When a two-dimensional (2D) nanosheet of SnZrO₃ in R3̄ (3 layers) is calculated with r2SCAN, the electron effective mass is 1.19 m_e.